Hf1 O2 (Pca21), defect pair of a scandium substitutional on hafnium and a silicon substitutional on hafnium, charge 0, spin 1/2, about C1 symmetry, nucleus: Sc with 7 O at 2.03 to 2.57 Å, part of the defect, 2.57 Å from the atom with the most spin by DD-PBE0 on HSE06 geometries (remark: transition-metal guests' couplings missed their lab check; a lower, rearranged state exists; the electron may be partly the host's own) → Fermi contact hyperfine coupling of ⁴⁵Sc -0.93 MHz, b(⁴⁵Sc) (where A_∥ = a + 2b) 1.00 MHz
wurtzite AlN (P63mc), Sc on Al's site next to Zr on Al's site, charge -1, spin 1, about Cs symmetry, nucleus: Sc with 4 N at 2.07 to 2.13 Å, part of the defect, 2.79 Å from the atom with the most spin by PBEsol on HSE06 geometries (remark: transition-metal guests' couplings missed their lab check; the orbital term is left out, and may be large) → Fermi contact hyperfine coupling of ⁴⁵Sc -2.10 MHz, b(⁴⁵Sc) (where A_∥ = a + 2b) 7.08 MHz